gaseous P(OH) (name: hydroxophosphorus) was studied in binary-encounter-Bethe (BEB) theory on Hartree-Fock orbitals with an ωB97M-V threshold (remark: not checked against measurements), where its total electron ionization cross section at 10 eV equals 0.188 Å², its total electron ionization cross section at 12 eV equals 0.589 Å², its total electron ionization cross section at 15 eV equals 1.19 Å², its total electron ionization cross section at 20 eV equals 2.27 Å², its total electron ionization cross section at 30 eV equals 3.83 Å² and its total electron ionization cross section at 50 eV equals 5.01 Å².